Si-Si bond scission by HF(aq) in SiF3-Si(SiH3)2GeH3 (a molecular model of SiGe), 3 further explicit waters, etchant at 1 mol/L, associative path by PBE0-D3(BJ)/SMD//B3LYP-D4 (remark: this method missed its lab check; B3LYP-D4 and ωB97M-V disagree, so the saddle may be misplaced) → overall free-energy barrier ΔG‡ (25 °C, largest climb from the reactants or any earlier minimum) 97.3 kJ/mol, log10 k (Eyring, per bond, k in s⁻¹, 25 °C, 1 M etchant) -4.3
aqueous cleavage of the Si-O bond of Si-OH at a corner of the cube Si8O12, whose other corners bear H (a cluster model of SiO2) by water, 3 further explicit waters, in pure water, associative path by ωB97M-V/C-PCM//B3LYP-D4 (remark: this method missed its lab check) → overall free-energy barrier ΔG‡ (25 °C, largest climb from the reactants or any earlier minimum) 110.5 kJ/mol, log10 of the per-bond transition state theory rate in s⁻¹ at 25 °C in pure H2O -6.6
Si(OH)3-OH + OH⁻ in water (Si-O bond cleavage), 6 further explicit waters, etchant at 1 mol/L, associative path by LC-ωPBE-D3(BJ)/SMD//B3LYP-D4 (remark: this method missed its lab check) → overall free-energy barrier ΔG‡ (25 °C, largest climb from the reactants or any earlier minimum) 59.4 kJ/mol, log10 k (Eyring, per bond, k in s⁻¹, 25 °C, 1 M etchant) 2.4
Si-O bond-breaking step in wet etching of SiO2 (modeled by the Si(OH)F2-OSiH3 cluster) by liquid water, 4 further explicit waters, in pure water, associative path by PBE0-D3(BJ)/SMD//B3LYP-D4 (remark: this method missed its lab check) → overall free-energy barrier ΔG‡ (25 °C, largest climb from the reactants or any earlier minimum) 42.7 kJ/mol, log10 of the per-bond transition state theory rate in s⁻¹ at 25 °C in pure H2O 5.3
Si-N cleavage reaction in silicon nitride wet etching by aqueous H2PO4⁻ (model cluster Si(NH2)2F-NHSiH3), 3 further explicit waters, etchant at 1 mol/L, associative path by ωB97M-V/SMD//B3LYP-D4 (remark: this method missed its lab check; probably overstates the barrier, as another protonated group would leave first; rough, as its top isn't a saddle; B3LYP-D4 and ωB97M-V disagree, so the saddle may be misplaced; ωB97M-V's Si-N barriers are far below those from measured etch rates) → ΔG‡ at 25 °C (maximum rise in G from the reactants or any prior on- or off-path minimum) 65.4 kJ/mol, log10 k (Eyring, per bond, k in s⁻¹, 25 °C, 1 M etchant) 1.3
Si–O bond cleavage in Si(OH)3-OGa(OH)2(H2O) (gallium silicate cluster model) by HF in aqueous solution, 3 further explicit waters, etchant at 1 mol/L, an alternative to the lowest path found, associative path by r2SCAN-D4/SMD//B3LYP-D4 (remark: this method missed its lab check; the metal has fewer neighbors than in many solids, so may react far more easily than its film; the metal may hold too few waters; forms with a further bridge, which can be much lower, were left out) → overall free-energy barrier ΔG‡ (25 °C, largest climb from the reactants or any earlier minimum) 61.4 kJ/mol
breaking of the W-O bond in a cluster model of WO3, WO2(OH)-OWO2OH, on reaction with HF2⁻ in the aqueous phase, 2 further explicit waters, etchant at 1 mol/L, a path on which the metal first binds the new group by PBE0-D3(BJ)/SMD//B3LYP-D4 (remark: this method missed its lab check; rough, as its top isn't a saddle; the metal has fewer neighbors than in many solids, so may react far more easily than its film; the metal may hold too few waters; ωB97M-V's barriers on metals are below measured ones; forms with a further bridge, which can be much lower, were left out) → overall free-energy barrier ΔG‡ (25 °C, largest climb from the reactants or any earlier minimum) 34.4 kJ/mol, log10 k (Eyring, per bond, k in s⁻¹, 25 °C, 1 M etchant) 6.8
NH3-assisted hydrolysis of the Si–Si bond in the silicon cluster model SiH(SiH3)(OH)-SiH3 in aqueous solution, 3 further explicit waters, etchant at 1 mol/L, associative path by r2SCAN-D4/SMD//B3LYP-D4 (remark: this method missed its lab check) → overall free-energy barrier ΔG‡ (25 °C, largest climb from the reactants or any earlier minimum) 51.8 kJ/mol, log10 k (Eyring, per bond, k in s⁻¹, 25 °C, 1 M etchant) 3.7
rupture of the Si–N linkage of Si(NHSiH3)(NH2)2-NH2, a molecular model of silicon nitride, by HF together with H3PO4 in aqueous medium, 3 further explicit waters, etchant at 1 mol/L, its parts already together, an alternative to the lowest path found, associative path by ωB97M-V/C-PCM//B3LYP-D4 (remark: this method missed its lab check; ωB97M-V's Si-N barriers are far below those from measured etch rates) → overall free-energy barrier ΔG‡ (25 °C, largest climb from the reactants or any earlier minimum) 69.2 kJ/mol
acid hydrolysis of the Si–O bond in the SiO2 cluster model Si(OH)3-OSi(OH)3 by aqueous H3O⁺, 6 further explicit waters, etchant at 1 mol/L, an alternative to the lowest path found, associative path by r2SCAN-D4/SMD//B3LYP-D4 (remark: this method missed its lab check; probably too high, as the hydronium must stay beside the bond) → overall free-energy barrier ΔG‡ (25 °C, largest climb from the reactants or any earlier minimum) 71.6 kJ/mol
the aqueous oxidation of the Si-Si bond of SiH2F-SiH3 (a cluster model of silicon) by H2O2 with NH3, 3 further explicit waters, etchant at 1 mol/L, its parts already together, multistep oxidation by PBE0-D3(BJ)/SMD//B3LYP-D4 (remark: this method missed its lab check) → overall free-energy barrier ΔG‡ (25 °C, largest climb from the reactants or any earlier minimum) 23.8 kJ/mol, log10 k (Eyring, per bond, k in s⁻¹, 25 °C, 1 M preassociated etchant) 8.6
the aqueous cleavage of the Ga-O bond of GaF2(H2O)-OGa(OH)2(H2O) (a cluster model of Ga2O3) by HCl, 3 further explicit waters, etchant at 1 mol/L, its parts already together, a path on which the metal first binds the new group by ωB97M-V/SMD//B3LYP-D4 (remark: this method missed its lab check; the metal has fewer neighbors than in many solids, so may react far more easily than its film; the metal may hold too few waters; ωB97M-V's barriers on metals are below measured ones; forms with a further bridge, which can be much lower, were left out) → overall free-energy barrier ΔG‡ (25 °C, largest climb from the reactants or any earlier minimum) 36.0 kJ/mol, log10 k (Eyring, per bond, k in s⁻¹, 25 °C, 1 M preassociated etchant) 6.5
aqueous cleavage of the Ga-O bond of Ga(OH)2(H2O)-OSn(OH)3 (a cluster model of an oxide of In, Ga, Zn or Sn, such as IGZO or ITO) by HF with H3O⁺, 3 further explicit waters, etchant at 1 mol/L, its parts already together, a path on which the metal first binds the new group by r2SCAN-D4/SMD//B3LYP-D4 (remark: this method missed its lab check; the metal has fewer neighbors than in many solids, so may react far more easily than its film; the metal may hold too few waters; ωB97M-V's barriers on metals are below measured ones; forms with a further bridge, which can be much lower, were left out) → overall free-energy barrier ΔG‡ (25 °C, largest climb from the reactants or any earlier minimum) 48.4 kJ/mol, log10 k (Eyring, per bond, k in s⁻¹, 25 °C, 1 M preassociated etchant) 4.3
the aqueous cleavage of the Si-O bond of Si-OH at a bridgehead of the cage Si(OSiH2O)3SiH (a cluster model of SiO2) by H3PO4, 3 further explicit waters, etchant at 1 mol/L, associative path by LC-ωPBE-D3(BJ)/SMD//B3LYP-D4 (remark: this method missed its lab check) → overall free-energy barrier ΔG‡ (25 °C, largest climb from the reactants or any earlier minimum) 62.6 kJ/mol, log10 k (Eyring, per bond, k in s⁻¹, 25 °C, 1 M etchant) 1.8
aqueous scission of the Si-Si bond in SiHF-Si by HF2⁻ together with NH4⁺ on the edge of a 10-atom silicon cage terminated with H, a cluster model of Si (100), 3 further explicit waters, etchant at 1 mol/L, its parts already together, associative path by LC-ωPBE-D3(BJ)/SMD//B3LYP-D4 (remark: this method missed its lab check) → overall free-energy barrier ΔG‡ (25 °C, largest climb from the reactants or any earlier minimum) 80.3 kJ/mol, log10 k (Eyring, per bond, k in s⁻¹, 25 °C, 1 M preassociated etchant) -1.3
Si-N cleavage reaction in silicon nitride wet etching by aqueous H2F3⁻ (model cluster Si(NH2)F2-N(SiH3)2), 3 further explicit waters, etchant at 1 mol/L, associative path by r2SCAN-D4/SMD//B3LYP-D4 (remark: this method missed its lab check; ωB97M-V's Si-N barriers are far below those from measured etch rates) → overall free-energy barrier ΔG‡ (25 °C, largest climb from the reactants or any earlier minimum) 25.4 kJ/mol, log10 k (Eyring, per bond, k in s⁻¹, 25 °C, 1 M etchant) 8.4
Si–O bond cleavage by aqueous OH⁻ in the low-k organosilicate cluster model Si(CH3)(OH)2-OSiH3, 1 further explicit water, etchant at 1 mol/L, associative path by ωB97M-V/SMD//B3LYP-D4 (remark: this method missed its lab check; with so few waters the barrier may be far off) → overall free-energy barrier ΔG‡ (25 °C, largest climb from the reactants or any earlier minimum) 52.9 kJ/mol, log10 k (Eyring, per bond, k in s⁻¹, 25 °C, 1 M etchant) 3.5, base-10 logarithm of the second-order rate constant per bond in L/(mol·s) from the Eyring equation at 25 °C and infinite dilution 7.8
Ge–Si bond oxidation in GeH(GeH3)(SiH3)-SiH3 (SiGe cluster model) by aqueous H2O2, 3 further explicit waters, etchant at 1 mol/L, a second alternative to the lowest path found, one-step oxidation by ωB97M-V/SMD//B3LYP-D4 (remark: this method missed its lab check; ωB97M-V's barriers for Ge and SiGe are far above those from measured etch rates) → overall free-energy barrier ΔG‡ (25 °C, largest climb from the reactants or any earlier minimum) 138.7 kJ/mol
the aqueous oxidation of the Ge-H bond of Ge(GeH3)(SiH3)2-H (a cluster model of SiGe) by H2O2, 3 further explicit waters, etchant at 1 mol/L, one-step oxidation by ωB97M-V/C-PCM//B3LYP-D4 (remark: this method missed its lab check; B3LYP-D4 and ωB97M-V disagree, so the saddle may be misplaced; probably too high, as this functional overestimates saddles with a long O-O bond; ωB97M-V's barriers for Ge and SiGe are far above those from measured etch rates) → overall free-energy barrier ΔG‡ (25 °C, largest climb from the reactants or any earlier minimum) 169.7 kJ/mol, log10 k (Eyring, per bond, k in s⁻¹, 25 °C, 1 M etchant) -16.9
aqueous oxidation of the Si-Sb bond of Si(OH)3-SbH2 (a cluster model of antimony-doped silicon) by peracetic acid, 3 further explicit waters, etchant at 1 mol/L, one-step oxidation by ωB97M-V/SMD//B3LYP-D4 (remark: this method missed its lab check) → overall free-energy barrier ΔG‡ (25 °C, largest climb from the reactants or any earlier minimum) 74.1 kJ/mol, log10 k (Eyring, per bond, k in s⁻¹, 25 °C, 1 M etchant) -0.2, base-10 logarithm of the second-order rate constant per bond in L/(mol·s) from the Eyring equation at 25 °C and infinite dilution -0.2
the aqueous cleavage of the Si-N bond of Si(OH)3-NHSi(NH2)3 (a cluster model of silicon nitride) by OH⁻, 3 further explicit waters, etchant at 1 mol/L, associative path by LC-ωPBE-D3(BJ)/SMD//B3LYP-D4 (remark: this method missed its lab check; ωB97M-V's Si-N barriers are far below those from measured etch rates) → overall free-energy barrier ΔG‡ (25 °C, largest climb from the reactants or any earlier minimum) 57.1 kJ/mol, log10 k (Eyring, per bond, k in s⁻¹, 25 °C, 1 M etchant) 2.8
F⁻ attack on a Si(SiH3)2(OH)-GeH3 cluster representing SiGe with Si–Ge bond rupture in aqueous medium, 3 further explicit waters, etchant at 1 mol/L, associative path by r2SCAN-D4/SMD//B3LYP-D4 (remark: this method missed its lab check; a lower path may exist; ωB97M-V's barriers for Ge and SiGe are far above those from measured etch rates) → overall free-energy barrier ΔG‡ (25 °C, largest climb from the reactants or any earlier minimum) 46.4 kJ/mol, log10 k (Eyring, per bond, k in s⁻¹, 25 °C, 1 M etchant) 4.7
Si-N cleavage reaction in silicon nitride wet etching by aqueous HF2⁻ (model cluster Si(NH2)2(OH)-NHSiH3), 4 further explicit waters, etchant at 1 mol/L, an alternative to the lowest path found, associative path by PBE0-D3(BJ)/SMD//B3LYP-D4 (remark: this method missed its lab check; ωB97M-V's Si-N barriers are far below those from measured etch rates) → overall free-energy barrier ΔG‡ (25 °C, largest climb from the reactants or any earlier minimum) 84.0 kJ/mol
aqueous-phase hydrolytic cleavage of the Si–F bond of Si(OH)3-F with H3O⁺ as the acid, 4 further explicit waters, etchant at 1 mol/L, associative path by LC-ωPBE-D3(BJ)/SMD//B3LYP-D4 (remark: this method missed its lab check; probably too high, as the hydronium must stay beside the bond) → overall free-energy barrier ΔG‡ (25 °C, largest climb from the reactants or any earlier minimum) 89.1 kJ/mol, log10 k (Eyring, per bond, k in s⁻¹, 25 °C, 1 M etchant) -2.8
aqueous cleavage of the Si-Si bond of SiF-Si at a corner of a ten-atom cage cut from silicon and capped with H, as on a (111) face (a cluster model of silicon) by HF with H3O⁺, 3 further explicit waters, etchant at 1 mol/L, its parts already together, an alternative to the lowest path found, associative path by r2SCAN-D4/SMD//B3LYP-D4 (remark: this method missed its lab check; rough, as a constrained structure stands in for a saddle) → overall free-energy barrier ΔG‡ (25 °C, largest climb from the reactants or any earlier minimum) 131.9 kJ/mol
wet chemical oxidation of the Ga-As bond in GaAs (cluster model Ga(OH)2(H2O)-AsH2) by HO2⁻ in water, 3 further explicit waters, etchant at 1 mol/L, an alternative to the lowest path found, multistep oxidation by ωB97M-V/SMD//B3LYP-D4 (remark: this method missed its lab check; probably too high, as this functional overestimates saddles with a long O-O bond; the metal has fewer neighbors than in many solids, so may react far more easily than its film; the metal may hold too few waters; ωB97M-V's barriers on metals are below measured ones) → overall free-energy barrier ΔG‡ (25 °C, largest climb from the reactants or any earlier minimum) 107.6 kJ/mol
Si–N bond cleavage in Si(CH3)2(NH2)-NHSiH3 (SiCN cluster model) by HO2⁻ in aqueous solution with the anion's O–O bond left intact, 3 further explicit waters, etchant at 1 mol/L, associative path by ωB97M-V/SMD//B3LYP-D4 (remark: this method missed its lab check; ωB97M-V's Si-N barriers are far below those from measured etch rates) → overall free-energy barrier ΔG‡ (25 °C, largest climb from the reactants or any earlier minimum) 77.6 kJ/mol, log10 k (Eyring, per bond, k in s⁻¹, 25 °C, 1 M etchant) -0.8, base-10 logarithm of the second-order rate constant per bond in L/(mol·s) from the Eyring equation at 25 °C and infinite dilution -0.8
Si-Si oxidation in SiH(SiH3)(OH)-SiH3 (Si cluster model) by aqueous H2O2 + NH3, 3 further explicit waters, etchant at 1 mol/L, its parts already together, multistep oxidation by ωB97M-V/C-PCM//B3LYP-D4 (remark: this method missed its lab check) → overall free-energy barrier ΔG‡ (25 °C, largest climb from the reactants or any earlier minimum) 50.7 kJ/mol, log10 k (Eyring, per bond, k in s⁻¹, 25 °C, 1 M preassociated etchant) 3.9
Si–N bond rupture upon HF attack on the silicon nitride model compound Si(NHSiH3)2(NH2)-NHSiH3 in aqueous media, 3 further explicit waters, etchant at 1 mol/L, associative path by ωB97M-V/C-PCM//B3LYP-D4 (remark: this method missed its lab check; probably overstates the barrier, as another protonated group would leave first; ωB97M-V's Si-N barriers are far below those from measured etch rates) → overall free-energy barrier ΔG‡ (25 °C, largest climb from the reactants or any earlier minimum) 79.1 kJ/mol, log10 k (Eyring, per bond, k in s⁻¹, 25 °C, 1 M etchant) -1.1
breaking of the Si-O bond in a cluster model of SiO2, SiF3-OSi(OH)3, on reaction with OH⁻ in the aqueous phase, 1 further explicit water, etchant at 1 mol/L, associative path by DLPNO-CCSD(T)/CBS//B3LYP-D4 plus ωB97M-V/SMD solvation (remark: this method missed its lab check; with so few waters the barrier may be far off) → overall free-energy barrier ΔG‡ (25 °C, largest climb from the reactants or any earlier minimum) 97.7 kJ/mol, log10 k (Eyring, per bond, k in s⁻¹, 25 °C, 1 M etchant) -4.3
In–As bond oxidation in In(OH)2(H2O)-AsH2 (InAs cluster model) by aqueous Cl2, 3 further explicit waters, etchant at 1 mol/L, an alternative to the lowest path found, multistep oxidation by r2SCAN-D4/SMD//B3LYP-D4 (remark: this method missed its lab check; rough, as a constrained structure stands in for a saddle; the metal has fewer neighbors than in many solids, so may react far more easily than its film; the metal may hold too few waters; ωB97M-V's barriers on metals are below measured ones) → overall free-energy barrier ΔG‡ (25 °C, largest climb from the reactants or any earlier minimum) 26.8 kJ/mol
Al-As bond breaking by H3PO4(aq) in AlAs modeled as an AlCl2(H2O)-AsH2 cluster, 3 further explicit waters, etchant at 1 mol/L, an alternative to the lowest path found, a path on which the metal first binds the new group by ωB97M-V/C-PCM//B3LYP-D4 (remark: this method missed its lab check; the metal has fewer neighbors than in many solids, so may react far more easily than its film; the metal may hold too few waters; ωB97M-V's barriers on metals are below measured ones) → overall free-energy barrier ΔG‡ (25 °C, largest climb from the reactants or any earlier minimum) 80.2 kJ/mol